Computed values

Os2B in P6_3/mmc, hexagonal by r2SCAN → formation energy -0.13 eV atom⁻¹
Ga12BiAs11 in P3m1, trigonal by r2SCAN → incompressibility 69 GPa
Cs6Pb6Ti4Si2O21 in P-31m by r2SCAN → incompressibility 37 GPa
In2Se7 in P2_1/c, monoclinic by r2SCAN+D4 → density 4.82 g cm⁻³, E_hull (compound itself excluded from the hull) 65 meV/atom
Ba4Al6O12(O2) in Fmm2, orthorhombic by HSE06 → theoretical band gap 4.32 eV
ordered In0.5Ga0.5Te0.5Se0.5 in P6_3mc, hexagonal by r2SCAN+rVV10 → theoretical band gap 0.83 eV
Zr6Pd2Au in I4/mmm, (107) surface by r2SCAN → γ_surf 1.74 J m-2
MgPd4 in Cmmm, orthorhombic, (010) facet by r2SCAN → work function Φ 4.94 eV